Computed values

compound	symmetry	method	remark	energy of formation [eV per atom]
TaIrPdNi	I-4m2	r2SCAN	-	-0.44
Sc2Ga3AlN6	Cmmm, no. 65	LDA	doubtful: it includes the strain energy of another functional's geometry	-1.12
Hf2Te5Se	Pm, no. 6	BEEF-vdW	-	-0.64
D022 WNi3	-	PBEsol	-	-0.11
RuRh4Co5	P4/mmm, no. 123	r2SCAN	-	0.01
Hf2PdNi3Al2	P-4m2, no. 115	PBEsol	-	-0.67
Pd8NiPt	Cmmm, no. 65	HSE06	doubtful	-0.12
Cu2NiSnO4	P2/m, no. 10	r2SCAN	-	-1.16
AuCd5	P-62m	PET-OMat-S (machine-learned potential)	doubtful: it relaxed to a cell whose proportions differ from the given one's by over 8%	-0.07
V2MoIr	Fm-3m, no. 225	SG4	-	-0.35
MgAl2GeN4	I-42m, no. 121	SevenNet-0 (machine-learned potential)	-	-1.01
La3GeS2	P-3m1, no. 164	r2SCAN	-	-1.96
Li2HgTe2	I4/mmm	r2SCAN+D3(BJ)	-	-0.62
InB2N3	P3m1, no. 156	HSE06	-	-0.05
CeAg2Cd	Fm-3m	r2SCAN	doubtful	-0.22
CsZnSbBr6	P312, no. 149	r2SCAN+D3(BJ)	-	-1.25